Calculations on H_i diffusion in SiC (3C, 1+ charge state) with HSE (remark: this method missed its lab check) yield a 3D migration barrier of 0.58 eV. With RPA+ on HSE06's orbitals, we obtain for O migration by the interstitial mechanism in BN (zinc-blende, charge 0) (remark: this method missed its lab check) a 3D migration barrier of 2.28 eV.